Simulation summary

Formula, Space group, System, Theory, Remark, Result, lab value
MnBiSbTe4, -, isolated sheet, DFT (PBE), -, CBM depth below vacuum 3.8 eV, -
CdSnS2, No. 160, -, r2SCAN+D3(BJ), -, unit cell dimension a 4.048 angstrom; c-axis length 23.23 angstrom; crystallographic density Dx 4.462 g/cm3; average nearest-neighbor distance 2.538 angstrom; mean layer spacing 7.742 angstrom, -
Si2CGe, No. 156, -, DFT-LDA, -, density of states N(E) averaged over approximately EF ± 0.2 eV 0.262 states/eV per atom, -
Fe, No. 225, "(111) face, 3.9 Å thick film", r2SCAN meta-GGA, doubtful, surface formation energy 2.8 J/m², Fe (Im-3m): mean surface energy = 1.95 J/m² (in ultra high vacuum or helium)
Mg2AgZn, No. 225, "Cu atom occupying an Ag lattice site, on 1 of 8 sublattice sites", r2SCAN meta-GGA, -, density of states N(E) averaged over approximately EF ± 0.4 eV 0.251 states/eV per atom, -
Cd3Zn2S3Se2, R3m, "(11-20) surface, 8.1 Å film", DFT (PBE), -, CBM depth below vacuum 4.1 eV, -
wolframite-type InVO4, P2/c, "neutral V vacancy, 24-atom cell", DFT (PBE), -, net μ_spin per cell 5 Bohr magnetons; largest atomic spin magnetic moment 0.731 Bohr magnetons, -
BiSbSeTe2, -, isolated sheet, DFT (PBEsol), -, ΔEf -0.2 eV/atom, -